First-principles data

Task: estimate the r²SCAN+U result for Co$_{3}$TiO$_{5}$ [C2/m, #12].
Answer: calculated direct band gap 1.49 eV